Computed values

Compound  Symmetry  Functional  Elastic constant C44 [GPa]  Poisson's ratio (Hill average)  Longitudinal speed of sound in a polycrystal [km/s]  Transverse speed of sound in a polycrystal [km/s]  Elastic Debye temperature [K]
Al2Ru3Ti  P-3m1  MACE-MPA-0 (machine-learned potential)  128.8  0.261  6.718  3.820  524.7
AgPN2  I-42d  PET-MAD-S 1.6 (machine-learned potential)  91.87  0.314  6.798  3.540  529.0